Computed values

Within r²SCAN, YRhAg (Cmcm) is found to have a mean atomic volume of 19.6 Å³ per atom.
AlCNSi (Pmn2_1) was studied in r²SCAN, where its mean atomic volume equals 10.4 Å³ per atom.